DFT results

Within ωB97M-V//ωB97X-D3(BJ), the gas-phase protolysis WH2Cp2 + N2H4 → WH2(NH2NH)Cp + CpH (remark: this method missed its lab check on activation energies) is found to have an activation enthalpy ΔH‡ at 298 K for the singlet pathway from isolated reactants of 155.2 kJ mol⁻¹. the gas-phase reaction Al(iPr-amd)Cl2 → Al(iPr-amd)Cl + Cl (iPr-amd: N,N'-diisopropylacetamidinate) was studied in r2SCAN+rVV10//PBE0-D3(BJ) (remark: not checked against measurements), where its reaction enthalpy at 298 K equals 513.1 kJ mol⁻¹. a superlattice built from repeated rutile TiO$_2$/ZrO$_2$ (110) bilayers (3 and 1 cation planes in turn, stress-free, space group P1, the ideal rutile cell's axes a ≤ b) was studied in DFT-LDA (remark: the same calculation in r2SCAN+rVV10 missed its lab check; the rutile cell can't hold a distortion that may lower it; functionals give different space groups; the cell is polar, so this may be a frozen ferroelectric's response; undoped rutile TiO2 comes out much too soft), where its soft-mode frequency ω$_s$ in the a direction equals 117 cm⁻¹, its soft TO mode frequency for E ∥ b equals 71 cm⁻¹, its soft-mode wavenumber along c equals 67 cm⁻¹, its relative contribution of the soft mode to the lattice dielectric constant along a equals 0.49, its relative weight of the soft mode in the phonon part of the permittivity (E ∥ b) equals 0.10 and its soft-mode fraction of the ionic dielectric constant along c equals 0.12. Within RPBE//rev-vdW-DF2, the reaction Al(CH3CH(CH2)CH3)2* + TiCpCl3* → Al(CH3CH(CH2)CH3)2Cl* + TiCpCl2* on Al-terminated γ-TiAl(110) (remark: may include the slab's own magnetism; only an estimate, as no saddle converged) is found to have an E$_{TS}$ − E$_{IS}$, with the reactants adsorbed separately as the initial state of 0.92 eV.